Calculated properties

r2SCAN with spin–orbit coupling run on TaFe4Ga intermetallic [F-43m] finished: orbital moments (spins along a, Ta) = -0.051 μB, orbital moments (spins along a, Fe) = 0.053 μB
DFT-r2SCAN run on ZrNb2Ga2 intermetallic [P4/mbm] finished: volume = 17.6 Å³ per atom
DFT-HSE06 run on Au4Si [I-42m] finished: theoretical band gap with spin-orbit coupling = 0.00 eV
DFT-r2SCAN run on Rb2BiF7 (rubidium bismuth fluoride) [C2/c] finished: distance to the next valence band = 0.00 eV
DFT-r2SCAN run on Rh2Zn3Ga2 intermetallic [C2/m] finished: interband ε2 (3 eV) = 18, interband ε2 (5 eV) = 13
DFT-HSE06 run on BaLaSe2F [P4/nmm] finished: theoretical band gap = 0.90 eV
DFT-r2SCAN run on LaYInSn [Amm2], 119Sn Mössbauer spectrum finished: isomer shift against CaSnO3 or SnO2 (Sn) = 1.83 mm/s, quadrupole splitting (Sn) = 0.74 mm/s, field gradient Vzz (Sn) = -8.24 ×10²¹ V/m², field gradient's asymmetry (Sn) = 0.74
DFT-r2SCAN run on Zr3TaC2N2 [R-3m] finished: theoretical band gap = 0.00 eV